First-principles data

At the optB88-vdW//r2SCAN+rVV10 level, tetrakis(ethylmethylamido)hafnium adsorbed on a full inhibitor layer of butanal (bound by butanal → C4H7O* + ½ H2; 3.8 per nm²) on bare Ru(0001) (1.57 nm² cell) (remark: not checked against measurements) shows an E<sub>ads</sub> of the molecule (negative = bound) of -1.04 eV. At the HSE06 on r2SCAN+rVV10 geometries level, a free-standing (-101) film of 5 cation layers cut from monoclinic (P21/c) HfO2 (bare) (remark: this method missed its lab check; the k-mesh can miss a band edge) shows an ionization energy from the bulk VBM averaged over both surfaces of 7.83 eV.